Computed values

AgGa₃Al (P6₃mc); PBEsol (remark: doubtful); DOS near E_F (about ±0.2 eV) 0.340 states/eV per atom